Simulation summary

formula, space group, case, method, remark, mean number of phonons emitted (Huang–Rhys factor) on relaxing in charge state -1 from the charge 0 geometry
α-quartz SiO2, P3221, "Zr on Si's site next to Zr on Si's site, net spin 0 μB at charge 0 and 1 μB at charge -1, in a metastable form at charge -1", r²SCAN, the same atoms are lower as another defect; the pair isn't bound at some charges; one vibration describes it poorly; from an extrapolated curve; such values missed their lab check, 40